Computed values

formula & system & method & remark & result \\
\hline
dissociation of adsorbed CH$_{3}$C(CH)OH into adsorbed CH$_{3}$C(C)OH and H on Ir(211) & - & optB88-vdW//rev-vdW-DF2 & not checked against measurements & reaction energy for separately adsorbed reactants and products -0.20 eV \\
reaction W(N(CH3)2)2* → W(CH3NCH2)(N(CH3)2)* + H* on Si-terminated tetragonal WSi2(112) & - & rev-vdW-DF2 & this method puts whole depositions too far uphill & reaction energy for separately adsorbed reactants and products -0.29 eV \\
reaction Ti(N(CH3)2)(NH)* → Ti(N(CH3)2)* + NH* on N/Ti-terminated TiN(100) & - & optB88-vdW//rev-vdW-DF2 & this method puts whole depositions too far uphill & reaction energy for separately adsorbed reactants and products 2.37 eV \\
the reaction CH2CH* → C2H2* + H* on Si-terminated C54-TiSi2(111) & - & optB88-vdW//rev-vdW-DF2 & not checked against measurements & reaction energy for separately adsorbed reactants and products -0.02 eV \\
surface reaction Si(CH$_{3}$)$_{3}$_ads → Si(CH$_{3}$)$_{2}$_ads + CH$_{3}$_ads at the Al-terminated (001) surface of θ-CuAl$_{2}$ & - & rev-vdW-DF2 & not checked against measurements & reaction energy for separately adsorbed reactants and products -0.05 eV \\
bare Ru(0001) & reaction [C2H5O]* + MoCl5 → Cl* + [C2H5O]MoCl4 at a full inhibitor layer of ethanol (bound by EtOH → C2H5O* + ½ H2; 5.7 per nm²), 1.57 nm² cell & r2SCAN+rVV10 & not checked against measurements; the separated products may be too high & ΔE$_{rxn}$ (separated reactants → separated products) -0.60 eV \\
H-covered 4H-SiC(000-1) with bilayer steps & reaction Cl(g) + H* → HCl(g) (abstraction by a radical) at a surface Si atom at a step's edge, 2.62 nm² cell & rev-vdW-DF2//r2SCAN+rVV10 & not checked against measurements; a carrier lies partly on the slab's underside & ΔE$_{rxn}$ from the separated reactants to the separated products -0.74 eV \\
reaction TiF$_{2}$* + H* → TiF* + HF* on Al-terminated Al$_{3}$Ti(110) & - & RPBE//rev-vdW-DF2 & this method puts whole depositions too far uphill & reaction energy for separately adsorbed reactants and products 1.53 eV \\
amorphous Si3N4 with 4.3 NH2 and 4.3 NH per nm² & reaction [C4H10O3Si]H* + HfCl4 → [C4H10O3Si]HfCl3* + HCl at a full inhibitor layer of butyltrihydroxysilane (bound by Si(nBu)(OH)3 + NH2* → SiC4H11O3* + NH3; 3.4 per nm²), 1.16 nm² cell & HSE06-D3(BJ)//r2SCAN+rVV10 & not checked against measurements; its edge-sharing tetrahedra may be unusually reactive; one patch of a glass that a learned potential made; the slab has a lower form & ΔE$_{rxn}$ (separated reactants → separated products) -0.69 eV \\
Si$_{36}$N$_{22}$C$_{28}$H$_{54}$ model of a-SiCN:H at 39 at% H & reaction Si-CH3 + H2O → Si-OH + CH4 of one molecule with one Si-CH3 bond, averaged over 3 representative bonds & r2SCAN+rVV10 & this method missed its lab check on reaction energies; the glass is a bond-switching model & E(reacted glass) + E(gas-phase by-product) − E(pristine glass) − E(gas-phase reactant) -1.22 eV \\
elementary step CCCC_ad → 2 C2_ad on Si-terminated TaSi$_{2}$(10$\bar{1}$2) & - & r2SCAN+rVV10//rev-vdW-DF2 & not checked against measurements & reaction energy for separately adsorbed reactants and products 1.22 eV \\
Cu(111) (clean surface) & reaction [C4H9S]* + AlCl3 → Cl* + [C4H9S]AlCl2* at a full inhibitor layer of butanethiol (bound by BuSH → C4H9S* + ½ H2; 6.1 per nm²), less one molecule per cell,, 1.48 nm² supercell & optB88-vdW//r2SCAN+rVV10 & not checked against measurements & ΔE$_{rxn}$ (separated reactants → adsorbed products) -1.05 eV; ΔE$_{rxn}$ (separated reactants → separated products) 1.06 eV \\
bond-breaking step that turns adsorbed CHNH into adsorbed CNH plus hydrogen adatom on Al/Sc-terminated Al$_{3}$Sc(111) & - & optB88-vdW//rev-vdW-DF2 & not checked against measurements & reaction energy for separately adsorbed reactants and products 0.56 eV \\
bond-breaking step that turns adsorbed AlH$_{3}$ into adsorbed AlH$_{2}$ plus hydrogen adatom on Al/Co-terminated CoAl(110) & - & r2SCAN+rVV10//rev-vdW-DF2 & this method puts whole depositions too far uphill; the slab's lower magnetic state isn't used & reaction energy for separately adsorbed reactants and products -0.15 eV \\
amorphous TiO2 with 4.1 OH per nm² & reaction BuSH → SBu* + H* (by S-H scission; BuSH = butanethiol), 1.46 nm² cell & rev-vdW-DF2//r2SCAN+rVV10 & not checked against measurements; one patch of a glass that a learned potential made; the product is barely a minimum & ΔE$_{rxn}$ (separated reactants → adsorbed products) -0.65 eV \\
the reaction MoH* → Mo* + H* on Mo/N-terminated β-Mo2N(001) & - & rev-vdW-DF2 & this method puts whole depositions too far uphill & reaction energy for separately adsorbed reactants and products 0.17 eV \\